First-principles data

| Crystal | Symmetry | Method | Reflectance at 450 nm [%] | Reflectance at 550 nm [%] | Reflectance at 633 nm [%] | Reflectance at 650 nm [%] |
|---|---|---|---|---|---|---|
| monoclinic Ga1 Ir1 La2 | P2$_{1}$/m | DFT (r2SCAN) | 44 | 44 | 47 | 50 |
| hexagonal Cu1 Mg14 Y1 | P$\bar{6}$m2 | DFT (r2SCAN) | 77 | 80 | 82 | 82 |
| orthorhombic Au2 La5 Si2 | Cmce | DFT (r2SCAN) | 44 | 48 | 54 | 55 |
| orthorhombic Cr1 Mn1 Mo1 | Imma | DFT (r2SCAN) | 60 | 62 | 61 | 61 |
| SrLaBi | P4/nmm | r2SCAN+rVV10 | 44 | 33 | 37 | 37 |
| La3ScP5 | P63/mcm | DFT (r2SCAN) | 39 | 41 | 37 | 37 |
| tetragonal Ge3 La1 Ru1 | I4mm | DFT (r2SCAN) | 50 | 52 | 57 | 58 |
| hexagonal Au1 Ir1 Ni1 Zn3 Zr3 | P$\bar{6}$ | DFT (r2SCAN) | 56 | 58 | 56 | 55 |
| orthorhombic In4 Ir1 Pd1 Y2 | Amm2 | DFT (r2SCAN) | 47 | 49 | 54 | 54 |
| orthorhombic Pt3 Rh1 Y4 | Pmm2 | DFT (r2SCAN) | 52 | 50 | 52 | 53 |
| Ti4CuAg | P4/mmm | DFT (r2SCAN) | 58 | 62 | 61 | 61 |
| orthorhombic Fe2 Ni1 | Cmcm | DFT (r2SCAN) | 56 | 59 | 57 | 58 |